Computed values

- loss of one O atom from adsorbed MoOI3 to the surface, forming MoI3* and O*, on Si-terminated Mo5Si3(110): rev-vdW-DF2 TS Mo···O distance (bond cleavage) 2.31 Å, abs(ν_imag) at the TS, rigid slab 135 cm^-1, Q_ads^TS (Bader, net) -1.62 e, ZPE correction to the forward barrier -0.02 eV